Calculated properties

DFT (r2SCAN) run on Ca2Ni16In (R3m, No. 160) finished: plasma frequency = 3.09 eV, rms Fermi velocity = 2.08 ×10⁵ m/s, resistivity times mean free path = 16.1 ×10⁻¹⁶ Ω m², lowest plasma frequency = 2.89 eV, highest plasma frequency = 3.18 eV, resistivity times mean free path along best axis = 15.8 ×10⁻¹⁶ Ω m²
DFT (r2SCAN) run on LiSrPu2N4 (Cmcm, No. 63) finished: plasma frequency = 0.94 eV, rms Fermi velocity = 1.58 ×10⁵ m/s, resistivity times mean free path = 96.0 ×10⁻¹⁶ Ω m², lowest plasma frequency = 0.13 eV, highest plasma frequency = 1.20 eV, resistivity times mean free path along best axis = 59.4 ×10⁻¹⁶ Ω m²
DFT (r2SCAN) run on ScZn3 (P63/mmc, No. 194) finished: plasma frequency = 4.75 eV, rms Fermi velocity = 5.79 ×10⁵ m/s, resistivity times mean free path = 13.4 ×10⁻¹⁶ Ω m², lowest plasma frequency = 4.56 eV, highest plasma frequency = 5.12 eV, resistivity times mean free path along best axis = 11.5 ×10⁻¹⁶ Ω m²
DFT (r2SCAN) run on SrIr2Zn2B (P4/mmm, No. 123) finished: plasma frequency = 3.96 eV, rms Fermi velocity = 5.28 ×10⁵ m/s, resistivity times mean free path = 17.5 ×10⁻¹⁶ Ω m², lowest plasma frequency = 3.61 eV, highest plasma frequency = 4.13 eV, resistivity times mean free path along best axis = 15.9 ×10⁻¹⁶ Ω m²
DFT (r2SCAN) run on Y2Cu2In3 (C2/m, No. 12) finished: plasma frequency = 3.73 eV, rms Fermi velocity = 5.70 ×10⁵ m/s, resistivity times mean free path = 21.0 ×10⁻¹⁶ Ω m², lowest plasma frequency = 3.10 eV, highest plasma frequency = 4.02 eV, resistivity times mean free path along best axis = 17.3 ×10⁻¹⁶ Ω m²
DFT (r2SCAN) run on YPd3Ge2 (C2/m, No. 12) finished: plasma frequency = 2.95 eV, rms Fermi velocity = 3.60 ×10⁵ m/s, resistivity times mean free path = 22.7 ×10⁻¹⁶ Ω m², lowest plasma frequency = 2.58 eV, highest plasma frequency = 3.33 eV, resistivity times mean free path along best axis = 18.7 ×10⁻¹⁶ Ω m²
DFT (r2SCAN) run on BaSrMg2 (Cm) finished: plasma frequency = 3.27 eV, rms Fermi velocity = 4.53 ×10⁵ m/s, resistivity times mean free path = 22.5 ×10⁻¹⁶ Ω m², lowest plasma frequency = 2.77 eV, highest plasma frequency = 3.72 eV, resistivity times mean free path along best axis = 18.6 ×10⁻¹⁶ Ω m²
DFT (r2SCAN) run on CaAu4Ga4 (P42/nmc, No. 137) finished: plasma frequency = 4.78 eV, rms Fermi velocity = 7.06 ×10⁵ m/s, resistivity times mean free path = 16.2 ×10⁻¹⁶ Ω m², lowest plasma frequency = 3.77 eV, highest plasma frequency = 5.22 eV, resistivity times mean free path along best axis = 13.7 ×10⁻¹⁶ Ω m²
DFT (r2SCAN) run on RhCuZn2 (I4/mmm, No. 139) finished: plasma frequency = 6.77 eV, rms Fermi velocity = 9.45 ×10⁵ m/s, resistivity times mean free path = 10.3 ×10⁻¹⁶ Ω m², lowest plasma frequency = 5.77 eV, highest plasma frequency = 8.42 eV, resistivity times mean free path along best axis = 6.61 ×10⁻¹⁶ Ω m²
DFT (r2SCAN) run on Ca8Rh2Au (Cm, No. 8) finished: plasma frequency = 2.21 eV, rms Fermi velocity = 3.25 ×10⁵ m/s, resistivity times mean free path = 34.8 ×10⁻¹⁶ Ω m², lowest plasma frequency = 2.01 eV, highest plasma frequency = 2.50 eV, resistivity times mean free path along best axis = 27.3 ×10⁻¹⁶ Ω m²
DFT (r2SCAN) run on Nb12AuSn3 (Pmmm) finished: plasma frequency = 2.32 eV, rms Fermi velocity = 1.72 ×10⁵ m/s, resistivity times mean free path = 17.4 ×10⁻¹⁶ Ω m², lowest plasma frequency = 1.96 eV, highest plasma frequency = 2.58 eV, resistivity times mean free path along best axis = 15.0 ×10⁻¹⁶ Ω m²
DFT (r2SCAN) run on Sc5AuZn4 (P4/mmm) finished: plasma frequency = 4.03 eV, rms Fermi velocity = 4.06 ×10⁵ m/s, resistivity times mean free path = 13.2 ×10⁻¹⁶ Ω m², lowest plasma frequency = 3.46 eV, highest plasma frequency = 4.28 eV, resistivity times mean free path along best axis = 11.7 ×10⁻¹⁶ Ω m²
DFT (r2SCAN) run on Ag7ScF12 (R-3, No. 148) finished: plasma frequency = 0.64 eV, rms Fermi velocity = 1.10 ×10⁵ m/s, resistivity times mean free path = 147 ×10⁻¹⁶ Ω m², lowest plasma frequency = 0.23 eV, highest plasma frequency = 0.77 eV, resistivity times mean free path along best axis = 104 ×10⁻¹⁶ Ω m²
DFT (r2SCAN) run on TlAgCd2F8 (Pmmm, No. 47) finished: plasma frequency = 0.74 eV, rms Fermi velocity = 1.51 ×10⁵ m/s, resistivity times mean free path = 202 ×10⁻¹⁶ Ω m², lowest plasma frequency = 0.64 eV, highest plasma frequency = 0.82 eV, resistivity times mean free path along best axis = 130 ×10⁻¹⁶ Ω m²
DFT (r2SCAN) run on Ca2FeSi2 (C2/m, No. 12) finished: plasma frequency = 0.90 eV, rms Fermi velocity = 1.69 ×10⁵ m/s, resistivity times mean free path = 108 ×10⁻¹⁶ Ω m², lowest plasma frequency = 0.76 eV, highest plasma frequency = 1.01 eV, resistivity times mean free path along best axis = 85.3 ×10⁻¹⁶ Ω m²
DFT (r2SCAN) run on CrNi2B4 (Immm, No. 71) finished: plasma frequency = 2.63 eV, rms Fermi velocity = 2.45 ×10⁵ m/s, resistivity times mean free path = 21.0 ×10⁻¹⁶ Ω m², lowest plasma frequency = 2.16 eV, highest plasma frequency = 3.00 eV, resistivity times mean free path along best axis = 17.3 ×10⁻¹⁶ Ω m²
r2SCAN+rVV10 run on La7BCl12 (R-3, No. 148) finished: plasma frequency = 0.72 eV, rms Fermi velocity = 1.76 ×10⁵ m/s, resistivity times mean free path = 190 ×10⁻¹⁶ Ω m², lowest plasma frequency = 0.51 eV, highest plasma frequency = 1.01 eV, resistivity times mean free path along best axis = 110 ×10⁻¹⁶ Ω m²
DFT (r2SCAN) run on Ta5Co (Cmmm, No. 65) finished: plasma frequency = 5.49 eV, rms Fermi velocity = 4.60 ×10⁵ m/s, resistivity times mean free path = 8.29 ×10⁻¹⁶ Ω m², lowest plasma frequency = 4.83 eV, highest plasma frequency = 6.44 eV, resistivity times mean free path along best axis = 6.09 ×10⁻¹⁶ Ω m²
DFT (r2SCAN) run on Zr5Ru6In (Immm, No. 71) finished: plasma frequency = 3.66 eV, rms Fermi velocity = 6.78 ×10⁵ m/s, resistivity times mean free path = 25.4 ×10⁻¹⁶ Ω m², lowest plasma frequency = 3.42 eV, highest plasma frequency = 3.89 eV, resistivity times mean free path along best axis = 22.1 ×10⁻¹⁶ Ω m²
DFT (r2SCAN) run on Mg3Zn9Al2 (Immm, No. 71) finished: plasma frequency = 6.57 eV, rms Fermi velocity = 9.79 ×10⁵ m/s, resistivity times mean free path = 11.7 ×10⁻¹⁶ Ω m², lowest plasma frequency = 6.26 eV, highest plasma frequency = 7.14 eV, resistivity times mean free path along best axis = 10.4 ×10⁻¹⁶ Ω m²
DFT (r2SCAN) run on La2Ru2Sn2N (C2/m, No. 12) finished: plasma frequency = 2.33 eV, rms Fermi velocity = 3.01 ×10⁵ m/s, resistivity times mean free path = 30.1 ×10⁻¹⁶ Ω m², lowest plasma frequency = 1.41 eV, highest plasma frequency = 3.06 eV, resistivity times mean free path along best axis = 19.5 ×10⁻¹⁶ Ω m²
DFT (r2SCAN) run on CaAuGa5 (P4/mmm, No. 123) finished: plasma frequency = 6.29 eV, rms Fermi velocity = 9.37 ×10⁵ m/s, resistivity times mean free path = 12.3 ×10⁻¹⁶ Ω m², lowest plasma frequency = 5.47 eV, highest plasma frequency = 6.67 eV, resistivity times mean free path along best axis = 11.2 ×10⁻¹⁶ Ω m²
DFT (r2SCAN) run on Y2IrPtC (P4/mmm) finished: plasma frequency = 5.48 eV, rms Fermi velocity = 7.62 ×10⁵ m/s, resistivity times mean free path = 12.7 ×10⁻¹⁶ Ω m², lowest plasma frequency = 4.34 eV, highest plasma frequency = 7.24 eV, resistivity times mean free path along best axis = 7.58 ×10⁻¹⁶ Ω m²
DFT (r2SCAN) run on ZrNbAu (P4/nmm) finished: plasma frequency = 4.65 eV, rms Fermi velocity = 4.46 ×10⁵ m/s, resistivity times mean free path = 10.6 ×10⁻¹⁶ Ω m², lowest plasma frequency = 3.89 eV, highest plasma frequency = 4.98 eV, resistivity times mean free path along best axis = 8.93 ×10⁻¹⁶ Ω m²
DFT (r2SCAN) run on Zr5As3S (P63/mcm, No. 193) finished: plasma frequency = 3.14 eV, rms Fermi velocity = 3.77 ×10⁵ m/s, resistivity times mean free path = 20.4 ×10⁻¹⁶ Ω m², lowest plasma frequency = 2.66 eV, highest plasma frequency = 3.93 eV, resistivity times mean free path along best axis = 13.2 ×10⁻¹⁶ Ω m²
DFT (r2SCAN) run on CaLa3Rh8 (R3m) finished: plasma frequency = 3.67 eV, rms Fermi velocity = 4.11 ×10⁵ m/s, resistivity times mean free path = 15.9 ×10⁻¹⁶ Ω m², lowest plasma frequency = 3.40 eV, highest plasma frequency = 3.80 eV, resistivity times mean free path along best axis = 15.0 ×10⁻¹⁶ Ω m²
DFT (r2SCAN) run on Y2PdPt4Ga3 (P-4m2) finished: plasma frequency = 4.00 eV, rms Fermi velocity = 5.50 ×10⁵ m/s, resistivity times mean free path = 17.9 ×10⁻¹⁶ Ω m², lowest plasma frequency = 3.16 eV, highest plasma frequency = 4.35 eV, resistivity times mean free path along best axis = 15.1 ×10⁻¹⁶ Ω m²
DFT (r2SCAN) run on Ti5Sb3Se (P63/mcm, No. 193) finished: plasma frequency = 2.60 eV, rms Fermi velocity = 2.47 ×10⁵ m/s, resistivity times mean free path = 19.8 ×10⁻¹⁶ Ω m², lowest plasma frequency = 2.38 eV, highest plasma frequency = 2.99 eV, resistivity times mean free path along best axis = 15.5 ×10⁻¹⁶ Ω m²
DFT (r2SCAN) run on La6Pt13In4 (Im-3m, No. 229) finished: plasma frequency = 2.08 eV, rms Fermi velocity = 2.78 ×10⁵ m/s, resistivity times mean free path = 35.0 ×10⁻¹⁶ Ω m²
DFT (r2SCAN) run on Y3IrIn (Fmmm, No. 69) finished: plasma frequency = 2.28 eV, rms Fermi velocity = 2.73 ×10⁵ m/s, resistivity times mean free path = 28.2 ×10⁻¹⁶ Ω m², lowest plasma frequency = 2.02 eV, highest plasma frequency = 2.54 eV, resistivity times mean free path along best axis = 23.0 ×10⁻¹⁶ Ω m²
DFT (r2SCAN) run on VRhB3 (Cmcm, No. 63) finished: plasma frequency = 3.77 eV, rms Fermi velocity = 3.87 ×10⁵ m/s, resistivity times mean free path = 14.8 ×10⁻¹⁶ Ω m², lowest plasma frequency = 2.88 eV, highest plasma frequency = 4.21 eV, resistivity times mean free path along best axis = 11.7 ×10⁻¹⁶ Ω m²
DFT (r2SCAN) run on MgHf2FeIr2Al2 (P-4m2, No. 115) finished: plasma frequency = 2.61 eV, rms Fermi velocity = 3.04 ×10⁵ m/s, resistivity times mean free path = 23.2 ×10⁻¹⁶ Ω m², lowest plasma frequency = 2.46 eV, highest plasma frequency = 2.69 eV, resistivity times mean free path along best axis = 21.9 ×10⁻¹⁶ Ω m²